| crystal | space group | functional | remark | result |
|---|---|---|---|---|
| HfCo$_{2}$Al$_{5}$ | I4/mmm, No. 139 | PET-OMat-S (machine-learned potential) | - | enthalpy of formation -0.5 eV per atom |
| Co$_{2}$Pt$_{4}$AuCu | P4mm, No. 99 | DFT-PBEsol | - | net magnetic moment μ 0.6 μ_B/atom |
| C15H30InN3O3S3 | P-1 | DFT (LDA) | doubtful | m$_{e}$* 5.60 m0 |
| La$_{2}$TaPt$_{4}$Si$_{3}$ | P-4m2, No. 115 | PET-OMat-S (machine-learned potential) | without LO-TO splitting | highest Γ-point phonon frequency 329 1/cm |